Calculated properties

## a-InGaZnO$_{4}$ with interstitial O, charge -1, with O bonded to Ga at 1.93 Å, Zn at 1.99 Å, Ga at 2.03 Å
DFT-r2SCAN results
remark: a learned potential made the glass
net atomic charge of that O from Bader analysis: -1.00 e